Calculated properties

crystal & symmetry & functional & result \\
\hline
double perovskite Sr₂AlSbO₆ & - & hybrid DFT (HSE06) & computed lowest direct bandgap 4.24 eV; computed E_gap with SO coupling 4.24 eV; ρ_calc 5.97 g cm⁻³; energy relative to competing phases -3 meV atom⁻¹ \\
ZrMoSi & #62 & DFT (r2SCAN) & intermediate-to-maximum principal plasma frequency ratio 0.90; solar absorptivity of a planar surface 44 %; luminous transmittance in daylight (200 nm film) 0.00 %; negative of the ratio of the real to the imaginary part of the permittivity at 555 nm 0.00; spectral reflectance at 555 nm 54 %; difference in %R between polarizations (λ = 555 nm) 2 points \\